ordered Si₀.₅Ge₀.₁₂₅Sn₀.₃₇₅ [Cm, no. 8], -1.5% biaxial strain in the (001) plane by r²SCAN => V/N 25 Å³ per atom
Mo₄N₅Y [P4/mmm, no. 123], -3% uniaxial strain along [001] by PBEsol => electronic density of states near the Fermi level (within about 0.2 eV) 0.705 states/eV per atom, ΔE vs. the undeformed cell 9.940 meV/atom, uniaxial stress (+ tensile, − compressive) -5.341 GPa
ordered MoS₀.₅Se₁.₅ [P3̄m1, no. 164], +1.5% biaxial strain in the (0001) plane by GFN1-xTB (tight binding) (remark: doubtful: it relaxed to a cell whose proportions differ from the given one's by over 8%) => electron effective mass m* 0.95 m₀
ordered Si₀.₅Ge₀.₅ [P3m1, no. 156], at 2 GPa by PBEsol => hole conductivity effective mass (directional harmonic mean) 0.157 m₀
CoNi₆Pt [R3̄m, no. 166] by PET-OMat-S (machine-learned potential) => single-crystal elastic constant C11 320.8 GPa, single-crystal elastic constant C12 163.1 GPa, single-crystal elastic constant C13 112.8 GPa, single-crystal elastic constant C33 377.2 GPa, single-crystal elastic constant C44 10.35 GPa
ordered Hf₀.₅Zr₀.₅Cl₄ [P1̄, no. 2], -1.2% biaxial strain in the (100) plane by PBE+D3(BJ) => theoretical band gap Eg 3.6 eV
LiO₄Ti₃ [Cmmm, no. 65], at 15 GPa by r²SCAN => distance from oxygen to the furthest atom in its first coordination sphere 2.123 Å, volumetric change -6.127 %
CoPd₃Si₈ [Cmmm, no. 65] by PET-OMat-S (machine-learned potential) => V/N 15 Å³ per atom
Br₂Ca₂CuO₂, two-dimensional (2D) nanosheet, +1.6% biaxial strain in its plane by PBE => electronic density of states near the Fermi level (within about 0.2 eV) 0.132 states/eV per atom
Fe₂O₃ [R3̄c, no. 167], -2% uniaxial strain along [0001] by PBE => average transverse strain 0.746 %
D022 TaAl3 [I4/mmm], -2% uniaxial strain along [110] by PET-OMat-S (machine-learned potential) (remark: without LO-TO splitting) => highest Γ-point phonon frequency 381 cm⁻¹
AgAl [R3̄m, no. 166], +2.4% biaxial strain in the (0001) plane by RPBE => electronic density of states near the Fermi level (within about 0.2 eV) 0.381 states/eV per atom, Fermi velocity averaged over the Fermi surface 10.37 10⁵ m/s, ΔE vs. the undeformed cell 8.632 meV/atom, ⟨σ∥⟩ (tension positive) 3.175 GPa
Co₂FeTl [Fm3̄m, no. 225] by LDA => Fermi velocity averaged over the Fermi surface 4.419 10⁵ m/s, largest single-site spin moment (m_max) 2.776 μB
SnSiO4 [Cmmm], +5.4% shear strain between [100] and [001] by CHGNet 0.3.0 (machine-learned potential) (remark: without LO-TO splitting) => highest Γ-point phonon frequency 816 cm⁻¹
Li2SrSnS4 [I-42m], at 2 GPa by PBE+D3 => hole conductivity effective mass (directional harmonic mean) 0.749 m₀
CdSTe₂Zn₂ [Cm, no. 8] by r²SCAN (remark: doubtful) => hole conductivity effective mass (directional harmonic mean) 0.268 m₀